First-principles data

When an O atom (bonded to 1 In, 1 Ga and 2 Zn; to 2 In and 2 Zn without the defect; 1.90 Å from the defect) at an O vacancy (charge 0; the missing O was bonded to 2 In, 1 Ga and 1 Zn; nearest metals In at 1.9 Å, Zn at 2.0 Å, Ga at 2.0 Å, In at 2.1 Å and Zn at 3.3 Å) in amorphous InGaZnO4 is calculated with r2SCAN meta-GGA (remark: such values missed their lab check; a learned potential made the glass), the quadrupole coupling C_Q of ¹⁷O is 2.97 MHz and the field-gradient asymmetry η is 0.57.